DFT results

We ran DFT-PBE on HfNb5N6 (space group P-6m2, hexagonal) (same cell size and shape as HfZr5N6) and found that its density of states within about 0.4 eV of the Fermi level is 0.366 states/eV per atom.